Computed values

SrPd2Ag4 (No. 139) by r²SCAN => bare intraband plasma frequency ħω_p 4.46 eV, minimum principal-axis bare plasma energy ħω_p,min 3.84 eV, energy of the lowest-lying plasmon 8.23 eV, quasi-static Q_LSPR (−ε1/ε2) at 633 nm 0.70, percentage of solar radiation absorbed by an opaque slab 37 %, luminous transmittance of a 10 nm thick film 36 %
ordered RbBr0.75Cl0.25 (No. 221) by r2SCAN+rVV10 => conduction-band density-of-states effective mass 0.39 m_e, effective density of states in the conduction band at 300 K 6.1e+18 per cm³, E_CB2 − E_CB1 1.02 eV, effective hole mass 3.2 m_e, valence-band density-of-states effective mass 7.2 m_e, effective DOS Nv (T = 300 K) 4.8e+20 per cm³
C12H14ClNO2S (No. 2) by r2SCAN+rVV10 => average electron effective mass 6.30 m_e
NiV2S4 (No. 227) by r²SCAN => bare intraband plasma frequency ħω_p 1.52 eV, energy of the lowest-lying plasmon 21.39 eV, percentage of solar radiation absorbed by an opaque slab 61 %, luminous transmittance of a 10 nm thick film 44 %, average interband ε₂ between 800 and 2500 nm 15
Ni2Si (Pmmn) by r²SCAN => real permittivity ε′ at 633 nm -1.9, ε″(633 nm) 20
Tl3La2TbS6 (No. 12) by r2SCAN+rVV10 => occupation n_5d per Tb atom 1.8, occupation n_3p per S atom 4.7, mean energy of the filled sulfur 3p states measured from the valence band edge -2.23 eV
Pd3AuAl2 (No. 11) by r²SCAN (remark: metallic, and in good metals electrons carry most of the heat) => Pugh's ductility index (B/G) 2.87, longitudinal speed of sound 4.82 km/s, transverse elastic wave velocity vt 2.35 km/s, average elastic wave velocity vm 2.64 km/s, Debye characteristic temperature 320 K, minimum phonon thermal conductivity 0.88 W m⁻¹ K⁻¹
Ba2Rh2Ga (No. 166) by r2SCAN+rVV10 => occupation n_5p per Ba atom 5.9, band center ε_5p − EF of occupied Ba states -14.00 eV, occupation n_4d per Rh atom 8.6, band center ε_4d − EF of occupied Rh states -2.11 eV, occupation n_4s per Ga atom 1.3, band center ε_4s − EF of occupied Ga states -6.73 eV
Pt6CdSn (No. 123) by r²SCAN => perceptual lightness L* 85, a* value -1, CIE 1976 b* coordinate 6, C* (CIELAB color) 7
SrCa2BiP (No. 123) by r2SCAN+rVV10 => shear modulus 28.4 GPa, elastic modulus 68.4 GPa, ν 0.20, ρ 4.06 g/cm^3, B 38.5 GPa, elastic anisotropy (universal index) 0.99
ordered Hg0.5Cd0.5Br2 (No. 115) by r2SCAN+rVV10 => calculated lowest direct bandgap 2.11 eV, calculated band-gap energy (incl. SOC) 1.98 eV
Ca5PaN5 (No. 12) by r²SCAN => E_form -1.3 eV atom⁻¹